DFT results

| formula | symmetry | system | method | theoretical band-gap energy [eV] |
|---|---|---|---|---|
| GaZnCa6(100) surface | I4/mmm, #139 | 5.2 Å thick film | r2SCAN | 0.00 |
| SnPbSSe(010) surface | Cm, #8 | 6.3 Å thick film | r2SCAN | 0.59 |
| Ga5N2P2Sb | R3m | (11-20) surface, 7.3 Å film | r²SCAN+SOC | 0.30 |
| HfTeHI | R3m, #160 | sheet, 3 ML | LDA | 0.00 |
| Mg4RbAs3 | P4/mmm, #123 | - | HSE06 | 1.74 |
| MoSiGe | P3_212, #153 | - | HSE03 | 0.37 |
| PbMo3O8 | Immm, #71 | - | PBEsol | 0.00 |
| RuMo4Nb5(101) surface | P4/mmm, #123 | 12.5 Å thick film | HISS | 0.00 |
| GaPtV | I4mm, #107 | - | HISS | 0.00 |
| Rh6NbTa | P4/mmm, #123 | - | rSCAN | 0.00 |
| MoV2TiSi2 | Pm, #6 | - | HSE06 | 0.00 |
| PtNb8 | - | (110) film, ~14 Å thick, outermost Nb replaced by Ta | PBEsol | 0.00 |
| Ca3BaGe2(110) surface | Pmc2_1, #26 | 13.0 Å thick film | optPBE-vdW | 0.23 |
| Sc2O | - | (101) film, ~12 Å thick, outermost Sc replaced by La | r2SCAN | 0.00 |
| Al2BAs3 | Imm2 | (010) surface, 5.7 Å film | LAK | 0.36 |
| YWC2 | Pnma | (110) surface, 5.8 Å film | PBEsol | 0.00 |